crystal; symmetry; functional; computed band gap [eV]
BaRhO6I; P312; HISS+SOC; 4.31